DFT results

[phonons alone in r2SCAN, at 300 K] scandium nickel germanide (Sc3Ni4Ge4) (Immm): electron MFP at 300 K (r²SCAN, incl. SOC correction if any) = 5.9 nm, intrinsic (phonon-limited) resistivity ρ_e-ph at T = 300 K (r²SCAN plus SOC correction, if any) = 44.63 μΩ·cm
[the Boltzmann equation for a metal (on r2SCAN's electron-phonon coupling, with PBEsol's spin-orbit correction)] Zr2PtSi2 (Immm): electron MFP at 300 K (r²SCAN, incl. SOC correction if any) = 6.5 nm, ρ_ph(300 K) = 23.44 μΩ·cm, r2SCAN resistivity of a square wire of width 8 nm at 300 K, including any spin-orbit correction = 30.1 μΩ·cm, τ_Drude (300 K, r2SCAN, SOC-corrected where applicable) = 12.4 fs, resistivity along the most resistive direction divided by that along the least resistive (r²SCAN, any spin-orbit correction included) = 2.00, r2SCAN electron-phonon resistivity at 300 K in the lowest-resistivity direction, including any SOC correction = 17.86 μΩ·cm